DFT results

When a complex of one oxygen vacancy and 2 hydrogen atoms near the interface of amorphous Al2O3 on single-layer MoS2 (1.5 Å into the amorphous Al2O3 from interface 1) is calculated with r2SCAN+rVV10 (remark: one site in one model; the defect moves or rebonds away from this site; not checked against measurements), the binding energy (positive if bound) relative to 2 free H atoms (charge 0 before and after) is 6.18 eV. When F on N's site with added H near the interface of SiO2 on the polar faces of GaN (3.2 Å into the GaN from interface 1, the Ga face, (0001), of GaN against SiO2) is calculated with HSE06 (remark: one site in one model; its depth differs with its charge; this method missed its lab check), the isotropic Ga-69 hyperfine coupling of the atom with the most spin (charge state +2) is 1648.9 MHz. When a substitutional Au impurity neighboring H in an interstitial position in diamond cubic elemental silicon (in its lowest form at each charge) is calculated with r2SCAN, the lowest principal value of the elastic dipole (positive if it expands the crystal) (charge +1, Fermi level at the valence band top) is -3.7 eV, the middle principal value of the elastic dipole (positive if it expands the crystal) (charge +1, Fermi level at the valence band top) is 3.9 eV and the highest principal value of the elastic dipole (positive if it expands the crystal) (charge +1, Fermi level at the valence band top) is 11.5 eV. When the reactant complex of the gas-phase protolysis Pt(CH3)CpCl2 + HCl → PtCpCl3 + CH4 (singlet) is calculated with ωB97X-D3(BJ), the entropy at 298 K and 1 bar relative to the separated reactants is -128.2 J/(mol K) and the total Hirshfeld charge on the first reactant's atoms is 0.08 e. When the (501) surface of Pt in Fm-3m (unreconstructed, vicinal to (100)) is calculated with RPBE on rescaled PBEsol geometries (remark: not checked against measurements), the surface energy is 1.6 J/m2. As measured, Pt (Fm-3m) has a mean surface energy of 2.28 J/m² (polycrystal). When the reaction Ti-O + HF → Ti-F + H-O of one molecule with one Ti-O bond in amorphous-phase SrTiO3 (at one 1.78 Å bond picked as typical, with the attacked Ti bonded to 4 O, and the leaving O to 1 Ti and 3 Sr at angles of 99°, 108° and 133° to the bond) is calculated with r2SCAN on r2SCAN+rVV10 geometries (remark: the same calculation in r2SCAN+rVV10 missed its lab check on reaction energies; a learned potential made the glass; other bonds change too; the search is unsure in glasses with a metal; the molecule splits at another bond first; the attacked bond doesn't fully break), the reaction energy (from the free gas and the empty glass, negative if favourable) is -1.27 eV. We ran HSE06 (relaxed in HSE06) on interstitial F in a-InGaZnO4 at a reduced density of 4.75 g/cm³ (at a site where it rests at charge -1 as a fluoride ion, with F bonded to In at 2.10 Å, In at 2.23 Å, Fermi level at the conduction band minimum, against ½F2) (remark: a learned potential made the glass; not checked against measurements; one site in one model; includes a lasting rearrangement of the glass) and found that its formation energy (charge -1) is -3.92 eV. When AlH2(iPr-amd) adsorbed on Al/Cu-terminated η2-CuAl(001) (axes b < c < a) (iPr-amd: N,N'-diisopropylacetamidinate) is calculated with optB88-vdW//rev-vdW-DF2 (remark: the same calculation in rev-vdW-DF2 missed its lab check), the adsorption energy (negative if bound) is -2.23 eV and the formation energy (against Al(s), CH4(g), NH3(g) and H2(g)) is 3.71 eV. When polar orthorhombic (Pca21) Hf0.5Zr0.5O2 with Ba on 6.25% of the cation sites and compensating vacancies on 3.12% of the O sites ((001) film at +2% biaxial strain, one quasi-random Hf15Zr15Ba2O62 cell, uniform polarization reversal with oxygen crossing the cation planes, through Pbcm) is calculated with PBEsol (remark: not checked against measurements), the switching barrier is 131.9 meV per formula unit, the energy of the reversed state relative to the start, with the dopants left in place is 0.7 meV per formula unit and the spontaneous polarization (half the charge switched along c) is 64.5 μC/cm². We ran PBEsol on o-Hf0.5Zr0.5O2 (Pca2₁, polar) with 3.12% of O sites vacant and uncompensated (clamped to the polar phase's (001) plane at -2% biaxial strain, in its own lowest orientation, one quasi-random Hf16Zr16O62 cell) (remark: not checked against measurements) and found that its calculated band gap (counting any defect levels) is 1.4 eV. We ran PBEsol ΔSCF on r2SCAN+rVV10 geometries on an N atom (in C12H30N4W; bonded to C and W) of reacted W(NtBu)2(NMe2)2 (turned into C12H31N4OW (with OH from the slab, on Hf and O)) on HfO2(-111) (monoclinic, hydroxylated, 2.3 terminal OH nm⁻² + 2.3 bridging OH nm⁻²) (coverage 0.57 per nm²) (remark: its lab check passed, but had no case like this; other products may be lower) and found that its core-level N 1s binding energy (from the vacuum level of the adsorbate-free surface, calibrated to one measured line) is 402.64 eV. When an In atom (bonded to 5 O; to 6 O without the defect; 2.60 Å from the defect) at an O vacancy (charge +2; the missing O was bonded to 3 In and 1 Ga; nearest metals In at 2.1 Å, Ga at 2.2 Å, In at 2.3 Å, In at 2.6 Å and Ga at 3.4 Å) in indium gallium oxide (amorphous, 1 In per 1 Ga) is calculated with HSE06 on r2SCAN geometries (remark: such values missed their lab check, which had only other elements; a learned potential made the glass), the quadrupole coupling C_Q of ¹¹⁵In is 188 MHz. When Be incorporated on the In sublattice in c-diindium trioxide (charge +1, spin 1, on the In site with 6 O at a mean 2.19 Å, about C1 symmetry, nucleus: O with 3 In at 2.14 to 2.27 Å, with the most spin, mean of 2 alike) is calculated with r2SCAN on HSE06 geometries (remark: a lower, rearranged state exists), the quadrupole coupling eQVzz/h of ¹⁷O is -10.9 MHz and the net spin on the atom (in its Voronoi cell) is 0.761 electrons. When polar orthorhombic (Pca21) ZrO2 with Mg on 6.25% of the cation sites and Mo on 6.25% of the cation sites (stress-free, one quasi-random Zr28Mg2Mo2O64 cell) is calculated with r2SCAN (remark: not checked against measurements), the mean optical permittivity is 5.15. When S substituting for Mo at the coincidence interface of tetragonal MoSi2(110) with O-terminated α-quartz SiO2(0001) (one solute atom per 1.59 nm², matched at 9:7 surface cells, rotated by 19°, SiO2 strained by 4.4% and 4%) is calculated with RPBE (remark: the same calculation in r2SCAN missed its lab check; an idealized interface, with no sites tried inside the SiO2; the partner has distorted; the conductor would break within itself first; the fracture surfaces are metastable; the bare oxygen-rich face may have a lower form), the Rice-Wang change in the work of separation per solute atom (negative if embrittling) (solute on the MoSi2 fracture surface) is -0.95 eV. When H elimination from adsorbed Si2H6 to adsorbed SiH3SiH2 on Si-terminated PtSi(011) (lattice axes b < a < c) carrying 15.8 preadsorbed Si/nm² (1.58 nm² cell) is calculated with rev-vdW-DF2 (remark: this method missed its lab check on clean surfaces' barriers; the search may have missed a lower arrangement of the layer; the clean surface was searched harder than the layer), the energy of the transition state less that on the clean surface, both relative to the gas is 0.34 eV.